a-InGaZnO4, Zn atom (bonded to 4 O at 1.92 to 2.02 Å), melt-quench model no. 7, without defects | r2SCAN with semicore states (remark: such values missed their lab check; a learned potential made the glass; the sign means little, as η is near 1) | ⁶⁷Zn quadrupole coupling constant (C_Q) 25.7 MHz
clean Si(001)-2×1 with one Sn atom at the nearest top-layer site of the same type, not bonded to the site, reaction PH3(g) → PH2* + H* (dissociative adsorption) at the two atoms of one dimer (bare Si and bare Si), cell cross-section 2.36 nm² parallel to the surface | rev-vdW-DF2//r2SCAN+rVV10 (remark: r2SCAN+rVV10 missed its lab check on barriers) | ΔETS with reactants at infinite separation as reference -0.39 eV | activation energy of the reverse reaction 1.70 eV
substrate-free ZrO2 film with a thickness of 3 cation layers, cut parallel to the (001) plane of the polar Pca21 crystal, polar c axis, 27 Å² surface cell with 2 H2O adsorbed per face and 1 H⁺ moved from the P+ face to the P− face | r2SCAN+rVV10 (remark: not checked against measurements) | bond length averaged over cation layer 1 counting inward from the face toward which the polarization points 2.147 Å | bond length averaged over cation layer 2 counting inward from the face toward which the polarization points 2.150 Å | bond length averaged over cation layer 3 counting inward from the face toward which the polarization points 2.147 Å
2H-WSe2, defect pair of oxygen at the selenium position and a tungsten-site vacancy, 2H polytype, at the measured lattice, charge 0, Cs symmetry, local vibrational mode: the highest of 4 | RPBE (remark: the ground state's spin is unsure) | wave number within the harmonic approximation 578 1/cm